First-principles data

Task: estimate the DFT (PBE) result for TaTi3Si3Ge (Pm).
Answer: density of states within about 0.2 eV of the Fermi energy 0.593 states/eV per atom